Simulation summary

| crystal | symmetry | system | functional | remark | result |
|---|---|---|---|---|---|
| Ca5PdAg4 | P4/mmm | +1% uniaxial strain along [100] | r²SCAN | - | density of states within about 0.2 eV of the Fermi energy 0.571 states/eV per atom; E_strain 0.379 meV per atom; σ_uniaxial (tensile > 0) 0.387 GPa |
| LaPtAu2 | C2/c, No. 15 | [100] axis strained uniaxially by +0.8% | vdW-DF3-opt1 | - | density of states within about 0.2 eV of the Fermi energy 0.425 states/eV per atom |
| IrNi5 | P-62m | at 16 GPa | WC | - | density of states within about 0.2 eV of the Fermi energy 1.623 states/eV per atom; DOS spin polarization near E_F -42.03 %; highest spin magnetic moment among all atomic sites 0.671 μ_B |
| Mn3AsCl2Br | Pm | -0.5% biaxial strain in the (010) plane | PBEsol | - | density of states within about 0.2 eV of the Fermi energy 0.661 states/eV per atom; DOS spin polarization near E_F -88.38 %; highest spin magnetic moment among all atomic sites 4.301 μ_B |
| TiTaMoIr | F-43m, No. 216 | - | r²SCAN | - | density of states within about 0.2 eV of the Fermi energy 0.242 states/eV per atom; mean carrier speed at the Fermi energy 4.657 10⁵ m/s; G_H 122.0 GPa; Hill Young's modulus E_H 314.5 GPa; elastic stiffness coefficient c11 467.7 GPa; elastic stiffness coefficient c12 138.7 GPa |
| IrSn2 | Fm-3m, No. 225 | - | vdW-DF-C09 | - | density of states within about 0.2 eV of the Fermi energy 0.464 states/eV per atom; mean carrier speed at the Fermi energy 7.217 10⁵ m/s; G_H 34.73 GPa; Hill Young's modulus E_H 95.74 GPa; elastic stiffness coefficient c11 188.8 GPa; elastic stiffness coefficient c12 102.5 GPa |
| V4Cr | R-3m, No. 166 | [0001] axis strained uniaxially by -1% | r²SCAN | - | density of states within about 0.2 eV of the Fermi energy 1.350 states/eV per atom; E_strain 0.508 meV per atom; σ_uniaxial (tensile > 0) -1.251 GPa |
| MoFe2B4 | Immm, No. 71 | - | PBEsol | - | density of states within about 0.2 eV of the Fermi energy 0.536 states/eV per atom; DOS spin polarization near E_F -63.12 %; highest spin magnetic moment among all atomic sites 0.697 μ_B |
| PdIn | C2/m, No. 12 | - | HSE06 | - | density of states within about 0.2 eV of the Fermi energy 0.301 states/eV per atom; G_H 43.90 GPa; Hill Young's modulus E_H 116.7 GPa; ΔE relative to the CsCl-type structure 22.51 meV per atom; Hill-averaged Poisson ratio 0.329; v_L (polycrystal) 4.189 km s⁻¹ |
| In2B2As3Sb | Fmm2, No. 42 | pressurized to 0.5 GPa | r²SCAN | - | density of states within about 0.2 eV of the Fermi energy 0.042 states/eV per atom |
| Ti2Mo3 | C2/m, No. 12 | - | LDA | - | density of states within about 0.2 eV of the Fermi energy 1.069 states/eV per atom |
| zirconium(IV) telluride | R-3m, No. 166 | - | mTASK | - | density of states within about 0.2 eV of the Fermi energy 0.106 states/eV per atom |
| YFeIn5 | P4/mmm, No. 123 | - | PBEsol | not the ground state | density of states within about 0.2 eV of the Fermi energy 0.594 states/eV per atom; DOS spin polarization near E_F -45.15 %; highest spin magnetic moment among all atomic sites 0.932 μ_B |
| Ca4Cu3Zn | Pmm2 | - | OFR2 | - | density of states within about 0.2 eV of the Fermi energy 0.627 states/eV per atom |
| TaPt4Al5 | P4/mmm, No. 123 | in the TaNi4Al5 lattice | PBEsol | - | density of states within about 0.2 eV of the Fermi energy 0.303 states/eV per atom |
| MnPtCu2 | P4/mmm, No. 123 | pressurized to 7.5 GPa | mTASK | - | density of states within about 0.2 eV of the Fermi energy 0.178 states/eV per atom; mean carrier speed at the Fermi energy 8.759 10⁵ m/s; DOS spin polarization near E_F -6.62 %; highest spin magnetic moment among all atomic sites 4.287 μ_B |
| TiSi3NbC5 | P3m1, No. 156 | - | PBEsol | - | density of states within about 0.2 eV of the Fermi energy 0.321 states/eV per atom |
| γ′-TiCo3 | - | biaxially strained by +1.5% in the (110) plane | LDA | - | density of states within about 0.2 eV of the Fermi energy 1.414 states/eV per atom; mean carrier speed at the Fermi energy 2.354 10⁵ m/s; highest spin magnetic moment among all atomic sites 0.004 μ_B |
| Ir5Ni | P4/mmm, No. 123 | - | r²SCAN+rVV10 | - | density of states within about 0.2 eV of the Fermi energy 0.946 states/eV per atom |
| Zr5Cu3 | P4/mmm, No. 123 | ε_biax = +1.5% in the (001) plane, all other strains zero | PBEsol | - | density of states within about 0.2 eV of the Fermi energy 0.843 states/eV per atom; E_strain 6.180 meV per atom; ⟨σ_∥⟩ (tension positive) 3.638 GPa |
| TiIrGe | P-62m, No. 189 | - | HSE06 | - | density of states within about 0.2 eV of the Fermi energy 0.396 states/eV per atom; G_H 99.87 GPa; Hill Young's modulus E_H 260.7 GPa; relative energy E_rel (reference: Pnma structure) 0.95 meV per atom; Hill-averaged Poisson ratio 0.305; v_L (polycrystal) 5.571 km s⁻¹ |
| SrAg2Si2 | I4/mmm, No. 139 | - | r²SCAN+D3(BJ) | - | density of states within about 0.2 eV of the Fermi energy 0.286 states/eV per atom |
| Hf4InBi | Cmmm, No. 65 | - | GAM | - | density of states within about 0.2 eV of the Fermi energy 0.698 states/eV per atom |
| Hf6ZrTiN2 | P4/mmm, No. 123 | - | LDA | - | density of states within about 0.2 eV of the Fermi energy 0.866 states/eV per atom |